DFT results

When interstitial Mo in amorphous SiO2 (EF = E_CBM − Eg/2) is calculated with DFT (r2SCAN) (remark: not checked against measurements; a learned potential made the glass), the charge state with the lowest formation energy is 1 e.
We ran DFT (r2SCAN) on interstitial K in amorphous In2O3 (EF = E_CBM − Eg/2) (remark: not checked against measurements; a learned potential made the glass) and found that its charge state with the lowest formation energy is 1 e.
We ran PBEsol on r²SCAN geometries on interstitial Ru in amorphous Y2Si2O7 (EF = E_CBM − Eg/2) (remark: not checked against measurements; a learned potential made the glass) and found that its charge state with the lowest formation energy is 1 e.
We ran PBEsol on r²SCAN geometries on an extra K atom in amorphous Zn2SiO4 (Fermi level at mid-gap) (remark: not checked against measurements; a learned potential made the glass) and found that its charge state with the lowest formation energy is 1 e.